{"compound": "MgTiO₃", "system": "(0001)-oriented slab, about 9 Å thick", "method": "DFT (PBEsol)", "lattice constant a [angstrom]": 5.052, "avg. NN distance r_NN [angstrom]": 1.888, "z_max − z_min of the atomic positions [angstrom]": 7.264}
{"compound": "GaAlAsSb", "space_group": "R3m, No. 160", "method": "DFT (PBEsol)", "lattice constant a [angstrom]": 4.171, "c-axis length [angstrom]": 20.48}